Q: What does LDA (VWN) give for La2NCl (No. 166)?
A: The computed band gap E_g is 0.00 eV.

Q: What does rVV10 give for ZrSnSSe3 (No. 8)?
A: The V/N is 25.9 Å³ per atom.

Task: estimate the r²SCAN result for MgHgSi2Sb4 (No. 82).
Answer: E_f -0.01 eV per atom

Task: estimate the MACE-MPA-0 (machine-learned potential) result for MgYNiCu (No. 216).
Answer: bulk modulus 66 GPa